DFT results

| Crystal | Symmetry | Case | Method | Calculated band gap [eV] |
|---|---|---|---|---|
| BaAg2Ge2 | - | (100) film, about 9 Å thick, with Cu for the outermost Ag | DFT-LDA | 0.00 |
| ScVP2O8 | C2/m | - | GW (G₀W₀@r2SCAN) | 3.20 |
| WMo₄Si₃ | I4/mcm | (101) facet, slab thickness = 6.6 Å | HSE06 hybrid DFT | 0.00 |
| TaRh2Al | P4/mmm | (110) surface, 6.1 Å film | HSE06 hybrid DFT | 0.00 |
| Cu2AgIn2Sn | P-4m2 | - | r2SCAN+SOC | 0.00 |
| MnSe2O5 | C2/c | (001) surface, 12.7 Å film | HISS | 4.58 |
| V6Mo2Mn | C2/m | (001) surface, 12.6 Å film | r2SCAN meta-GGA | 0.00 |
| Pd₄Ag₃Ga | I4/mmm | - | r2SCAN meta-GGA | 0.00 |
| orthorhombic SrNbO₃ | - | (100) facet, slab thickness = 5.7 Å | HSE06 hybrid DFT | 0.00 |
| LaH₂I | P3̄m1 | two-dimensional crystal, thickness of 2 layers | HSE06+D3 | 3.01 |
| NaCl-type thulium monoantimonide | - | - | PBEsol+U+SOC | 0.00 |
| LaZrPd₂ | P4/mmm | (110) facet, slab thickness = 9.5 Å | HSE06 hybrid DFT | 0.00 |
| NbPt₂ | I4/mmm | - | HISS | 0.00 |
| MoInO₄ | C2/c | - | HSE06 hybrid DFT | 0.00 |
| BaAl₂Te₄ | P4/nbm | (100) facet, slab thickness = 12.7 Å | HISS | 2.92 |
| Mg4IrPtIn2 | P-6m2 | (11-20) surface, 11.5 Å film | HSE12 | 0.00 |